Calculated properties

| Formula | Space group | System | Theory | Remark | Result | experimental value |
|---|---|---|---|---|---|---|
| NbW3S6Se2 | P3m1 | neutral W vacancy (site 3 of 3), 48-atom cell | HSE06+D3(BJ) | - | mean density of states in a window of roughly ±0.4 eV centred on E<sub>F</sub> 0.290 states/eV per atom | - |
| tetragonal Mg<sub>2</sub>TiO<sub>4</sub> | - | Bi<sub>Mg</sub> defect (6-fold site), 1 out of 8 | RS-DDH | doubtful | calculated largest energy gap near the Fermi level 2.401 eV | - |
| triclinic La<sub>5</sub>Lu<sub>3</sub>Si<sub>8</sub>O<sub>28</sub> | P1 | - | PBEsol | - | compression modulus 136 GPa | - |
| orthorhombic VW<sub>4</sub>Ge<sub>2</sub>Si<sub>8</sub> | Fmm2 | Vac<sub>W</sub>[0] defect (next to 1 Ge and 9 Si), 45-site supercell, all Δμ = 0 relative to the elemental phases | WC | doubtful: it includes the strain energy of another functional's geometry | formation enthalpy 3.26 eV | - |
| trigonal Nb<sub>2</sub>MoSe<sub>2</sub>Te<sub>4</sub> | P3m1 | Bi<sub>Te</sub> defect (site 3 of 4), 1 out of 16 | rVV10 | - | ΔE<sub>sub</sub> 0.89 eV | - |
| orthorhombic TiGe | Cmcm | - | vdW-DF2 | doubtful: it includes the strain energy of another functional's geometry | E<sub>f</sub> -0.26 eV/atom | - |
| orthorhombic In<sub>2</sub>Al<sub>2</sub>PAs<sub>3</sub> | Amm2 | V<sub>As</sub>[0] defect (site 1 of 2), supercell size: 32 atoms | PBEsol | - | calculated largest energy gap near the Fermi level 0.508 eV; calculated energy gap between occupied and unoccupied states 0.000 eV | - |
| FeCoPI | Pmm2 | sheet, 3 layers | LDA | - | mean density of states in a window of roughly ±0.2 eV centred on E<sub>F</sub> 0.597 states/eV per atom | - |
| tetragonal TaIr<sub>2</sub>Cu | I4/mmm | - | N12 | - | mean density of states in a window of roughly ±0.4 eV centred on E<sub>F</sub> 0.557 states/eV per atom | - |
| Pb2TiNbO6 | P4/mmm | Sn substituting for Pb, 1 in 8 | r²SCAN+SOC | - | ΔE<sub>sub</sub> 0.27 eV | - |
| trigonal CsInVCl<sub>6</sub> | P312 | Vac<sub>Cl</sub>[0] defect, supercell size: 27 atoms | GAM | not the ground state | total spin moment per cell 8 μB; largest local spin magnetic moment μ<sub>spin</sub> 2.568 μB | - |
| orthorhombic Au<sub>4</sub>Li<sub>3</sub> | Immm | - | PBEsol | - | atomic volume 15.2 Å³ per atom | - |
| NbNi2Sn | Fm-3m | neutral Sn-on-Nb antisite, 32-atom cell, from the pure elements | OFR2 | doubtful: it includes the strain energy of another functional's geometry | formation enthalpy 1.08 eV | - |
| Cd2HgTe3 | Cmc21 | - | PET-OMAD-S (machine-learned potential) | - | mixing energy relative to HgTe and CdTe in the P63mc structure 2.916 meV atom⁻¹ | - |
| hexagonal LaPdGa(10-10) | P-62m | 6.2 Å thin film | r2SCAN | doubtful | mean density of states in a window of roughly ±0.2 eV centred on E<sub>F</sub> 0.716 states/eV per atom | - |
| WRu<sub>2</sub>Si | - | (110) surface slab, ca. 8 Å thick, in the ordered crystal's own setting, outermost Ru sites occupied by Co | HISS | - | work function 4.55 eV | - |
| tetragonal Co<sub>2</sub>NiAl(100) | I-4m2 | 9.1 Å thin film | PBEsol | - | work function 4.79 eV | - |
| cubic FeSi<sub>2</sub>(110) | Fm-3m | 9.4 Å thin film | WC | doubtful: it includes the strain energy of another functional's geometry | E<sub>surf</sub> 1.73 J/m² | - |
| NiAgCu4Al2 | R3m | (11-20) surface, 6.2 Å film | r²SCAN+rVV10 | - | mean density of states in a window of roughly ±0.2 eV centred on E<sub>F</sub> 0.394 states/eV per atom | - |
| tetragonal Pd<sub>5</sub>Ag<sub>4</sub> | I4/mmm | Ag<sub>Pd</sub>[0] defect (next to 6 Ag and 6 Pd), supercell size: 27 atoms | PBEsol | - | mean density of states in a window of roughly ±0.4 eV centred on E<sub>F</sub> 0.660 states/eV per atom | - |
| monoclinic MgZn<sub>7</sub>S<sub>5</sub>Se<sub>3</sub> | Cm | V<sub>S</sub>[0] defect (site 5 of 5), supercell size: 32 atoms | r²SCAN+D3(BJ) | - | calculated largest energy gap near the Fermi level 2.066 eV; calculated energy gap between occupied and unoccupied states 2.066 eV | - |
| monoclinic CuAlSTe | Cc | - | r2SCAN | - | calculated largest energy gap near the Fermi level 1.824 eV; calculated energy gap between occupied and unoccupied states 1.824 eV | - |
| tetragonal MgHf<sub>4</sub>Zn<sub>5</sub>(110) | P4/mmm | 4.6 Å thin film | PBEsol | - | E<sub>surf</sub> 1.69 J/m² | - |
| rutile HfO<sub>2</sub>(001) | - | 4.8 Å thin film | PBEsol | - | E<sub>vac</sub> − E<sub>CBM</sub> 2.17 eV | HfO2 (phase not stated): electron affinity = 2.7 eV |